First-principles data

Crystal; Case; Theory; Remark; E_v of the slab's upper half relative to E_vac [eV]; Conduction band minimum of the slab's upper half relative to vacuum [eV]
dimer-reconstructed Ge(100)-(2×1) surface, each dimer atom capped by one H, after uptake of 1.6 HF nm⁻²; 1.28 nm² cell; r2SCAN+rVV10; "a rebuilt layer, which a real surface needn't reach; this method missed its lab check on level shifts"; -5.25; -3.69
GaN(10-10), with one OH on each top Ga and one H on each top N, after adsorbing 6.1 HF per nm²; 0.99 nm² cell; r2SCAN+rVV10; a rebuilt layer, which a real surface needn't reach; -5.98; -3.10
Si(100) slab with S surface coverage of 0.8 atoms per square nanometre, built from the bare p(2×2) surface with buckled dimers; 1.18 nm² cell; HSE06//r2SCAN+rVV10; r2SCAN+rVV10 missed its lab check on level shifts; -5.59; -4.69
4H-SiC(000-1) with a full H monolayer on the surface C atoms, after 12.2 nm⁻² of the H have been replaced by F; 0.98 nm² cell; r2SCAN+rVV10; "a rebuilt layer, which a real surface needn't reach; on the hexagonally stacked one of this polytype's two terraces; this method missed its lab check on level shifts"; -7.25; -5.51